r2SCAN meta-GGA predicts that V_O with 2 N substituting for 2 adjacent O, near the amorphous HfO2/amorphous In2O3 interface (5.4 Å into the amorphous HfO2 from interface 1) (remark: one site in one model; shallow levels aren't counted; the defect moves or rebonds away from this site; includes a wider rearrangement of the stack) has a stable charge across the gap of amorphous In2O3 of 4 e.
one-shot HSE06 on r²SCAN+rVV10 orbitals and geometries predicts that a free-standing (001) slab of nonpolar orthorhombic (Pbcn) ZrO2 with 6 cation layers (indexed on a 5.0 × 5.6 × 5.2 Å cell, with 2 H2O taken up on each face per 28 Å² cell) (remark: not checked against measurements; the Pbcn crystal isn't quite a minimum; it may have no barrier to the lower form; sensitive to the arrangement of H; only metastable; the k-mesh can miss a band edge) has an electron affinity (from the bulk band edge, mean of both faces) of 1.38 eV.
r²SCAN+rVV10 gives Si3H8 adsorbed on bare Si(100), with buckled dimers (p(2×2)) (1.18 nm² cell) a shortest distance from the molecule's H to the surface's Si of 1.78 Å and an elongation of the molecule's most stretched Si-H bond on adsorption of 5 %.
r2SCAN meta-GGA gives a freestanding (110) thin film (t = 1.06 nm) of IrAl in Pm-3m (5 atomic layers, with 7.9 F atoms/nm² adsorbed in an ordered layer on the top face, 300 K, current along [001]) (remark: not checked against measurements) a ballistic conductance per width (Fermi level shifted by -0.2 eV) of 9.87 G₀/nm, a ballistic conductance per width (Fermi level shifted by -0.1 eV) of 9.56 G₀/nm, a ballistic conductance per width (Fermi level shifted by +0.1 eV) of 8.87 G₀/nm and a ballistic conductance per width (Fermi level shifted by +0.2 eV) of 7.96 G₀/nm.
LAK on r²SCAN geometries gives an O atom (bonded to 2 In, 1 Ga and 1 Zn; 3.52 Å from the defect) at an O vacancy (charge +2; the missing O was bonded to 2 In and 1 Zn; nearest metals Zn at 2.0 Å, In at 2.1 Å, In at 2.3 Å, Zn at 2.7 Å and Zn at 3.1 Å) in amorphous InGaZnO4 (remark: such values missed their lab check; a learned potential made the glass) a quadrupole coupling C_Q of ¹⁷O of -2.68 MHz.
transition-state theory on optB88-vdW//r²SCAN+rVV10 gives tricarbonyl(trimethylenemethane)ruthenium adsorbed on a full inhibitor layer of butanethiol (bound by BuSH → C4H9S* + H*; 5.1 per nm²) on clean C54-TiSi2(001) (1.57 nm² cell) (remark: not checked against measurements; the slab has a lower form; with estimated vibrations) a log10 of the rate constant of molecular desorption in s⁻¹ (150 °C) of 12.2.
a collision-limit estimate on r²SCAN-D4//PBE0-D3(BJ) predicts that the gas-phase reaction W(tBu)F5 → WF5 + tBu (remark: not checked against measurements) has a log10 of an upper bound on the high-pressure rate constant in s⁻¹ (200 °C) of 1.5, a log10 of an upper bound on the high-pressure rate constant in s⁻¹ (300 °C) of 4.9 and a log10 of an upper bound on the high-pressure rate constant in s⁻¹ (400 °C) of 7.2.
HSE06-D3(BJ)//r²SCAN+rVV10 gives the reaction GaCH3(g) → GaCH3* (adsorption of a growth species) on clean (11-20) surface of AlN (1.07 nm² cell) (remark: its k-points omit Γ, so the gap may be too wide) a theoretical gap of the thin slab with its surface states (before adsorption) of 4.75 eV, a highest occupied level of the slab (before adsorption, relative to vacuum) of -6.55 eV, a lowest unoccupied level of the slab (before adsorption, relative to vacuum) of -1.80 eV, a theoretical gap of the thin slab with its surface states (with the molecule adsorbed) of 3.74 eV, a highest occupied level of the slab (with the molecule adsorbed, relative to vacuum) of -5.70 eV and a lowest unoccupied level of the slab (with the molecule adsorbed, relative to vacuum) of -1.97 eV.
r²SCAN-D4//ωB97X-D3(BJ) gives the dissociative (e,2e) reaction of gas-phase LaI2(OH) leading to neutral LaI(OH) and the I⁺ ion (remark: not checked against measurements; includes a large, rough spin-orbit shift) a thermochemical threshold energy at 0 K of 14.27 eV.
ωB97M-V/SMD//B3LYP-D4 gives aqueous Ge-Si scission with OH⁻ as the etching species (GeHF2-SiH3 cluster for SiGe) (3 further explicit waters, etchant at 1 mol/L, associative path) (remark: this method missed its lab check; no saddle was found, so a constrained structure stands in for it) an electronic energy of the first transition state relative to the separated reactants (Ge-O forms) of -26.2 kJ/mol and an electronic energy of the second transition state relative to the separated reactants (Ge-Si breaks) of 21.8 kJ/mol.
DFT (PBEsol) predicts that the Au vacancy on Au-terminated fluorite AuAl2(100) (ideal cut, lowest-energy termination) (remark: the same calculation in r2SCAN missed its lab check on pure metals' adatoms; its lowest form is 2 × Au vacancy plus Au on Al's site plus Al adatom; a lower path may exist; this ideal face wouldn't be stable in equilibrium) has a migration barrier of 1.02 eV and a saddle-point energy relative to the unreconstructed defect of 0.68 eV.
r2SCAN meta-GGA gives wurtzite Al0.67Sc0.33N with Si on 4.17% of the cation sites and C on 4.17% of the anion sites (stress-free, one quasi-random Al30Sc16Si2C2N46 cell) a static permittivity perpendicular to c (at fixed strain) of 9.74 and a static permittivity along c (at fixed strain) of 13.76.